First-principles data

Q: What does r²SCAN give for nalipoite (NaLi2PO4) (at T = 600 K)?
A: The upper cut-off frequency enclosing 50% of the integrated spectral thermal conductivity κ(ω) for 100 nm grains is 88 cm-1 and the upper cut-off frequency enclosing 90% of the integrated spectral thermal conductivity κ(ω) for 100 nm grains is 275 cm-1.

Q: What does r2SCAN+rVV10 and r2SCAN give for Bi2Se3 (P-3m1)?
A: The position of the strongest infrared absorption band is 80 cm-1, the maximum IR mode intensity is 1931 km/mol, the total infrared intensity is 2187 km/mol and the highest polar LO phonon frequency is 182 cm-1.